We ran LAK on r²SCAN geometries on an O atom (neighbours Ga at 2.05 Å (which has 5 O), In at 2.08 Å (5 O), In at 2.14 Å (4 O); 2.84 Å from the defect) at an O vacancy (charge +1; the missing O was bonded to 3 In; nearest metals In at 1.9 Å, In at 2.2 Å, In at 2.3 Å, Ga at 3.0 Å and Zn at 3.1 Å) in amorphous In-Ga-Zn oxide (In:Ga:Zn = 4:2:3) (remark: a learned potential made the glass; it may ionize in a larger cell; this form is never the stable one in HSE06) and found that its atomic s spin population ρ_s in the PAW sphere is 0.005 electrons and its p-orbital spin population in the atom's PAW sphere is 0.057 electrons.
We ran r²SCAN on a Zn atom (neighbours O at 1.87, 1.91 and 1.99 Å; H at 1.74 Å; nearest metal Ga at 2.84 Å; 1.74 Å from the defect) at interstitial H (charge 0; as H on metal; nearest metals Zn at 1.7 Å, Zn at 1.8 Å, In at 3.0 Å, Zn at 3.1 Å and Ga at 3.5 Å) in amorphous InGaZnO4 of low density (5.24 g/cm³) (remark: a learned potential made the glass; the structure isn't a minimum in HSE06; this form is never the stable one in HSE06) and found that its atomic s spin population ρ_s in the PAW sphere is -0.003 electrons, its p-orbital spin population in the atom's PAW sphere is 0.032 electrons and its d spin density integrated over the atom's PAW sphere is 0.058 electrons.